Simulation summary

* Mo(110) surface with a 1/2 ML (2×1) oxygen overlayer in threefold sites, surface Mo atom (bonded to O and 10 Mo, and to Cl of the adsorbate; 1.1 Å below the adsorbate-free surface's top heavy atom; one of 2 alike) beside intact adsorbed TaCl5, adsorbate coverage of 0.89 per nm²: r²SCAN ΔSCF on r²SCAN+rVV10 geometries (remark: its lab check passed, but had no case like this; at best metastable, as a reacted form is lower) EB(Mo 3d5/2) (EF = 0, calibrated to one experimental line) 228.13 eV, ΔEB(Mo 3d5/2) relative to the substrate line 0.24 eV, Mo 3d5/2 core-level shift excluding final-state screening, relative to the same line of the substrate 0.39 eV, Mo 3d5/2 final-state shift vs. the substrate line -0.15 eV